Simulation summary

PBEsol gives cubic YNbO₄ (F4̄3m) a bulk modulus B of 67 GPa.

PBEsol predicts that WNbGe2 (P-6m2) has a C13 of 187.5 GPa, a C33 of 305.6 GPa, a C44 of 152.7 GPa, a direction-averaged Drude plasma frequency of 4.884 eV, a basal-plane Drude plasma energy ħω_p of 4.818 eV and an intraband plasma energy for polarisation parallel to the c axis of 5.012 eV.

PBEsol predicts that monoclinic PbTaNbO₆ (Cm) has a V/N of 15 Å³/atom.

PBEsol gives Mg2SiTe4 (I-42m) a V/N of 34 Å³/atom.

optPBE-vdW predicts that tetragonal MgScPt (I4mm) has a bulk modulus B of 82 GPa.

PET-MAD-S 1.6 (machine-learned potential) gives CuAl7 (Cmmm) a formation energy of 0.0 eV/atom.

DSH predicts that hexagonal NaYO₂ (P6₃/mmc) (-2% strain applied along the [112̄0] axis) has a calculated minimum direct band gap of 7.430 eV.

PBEsol gives tetragonal Mo₂Ru₃RhSi₂ (I4mm) a V/N of 13 Å³/atom.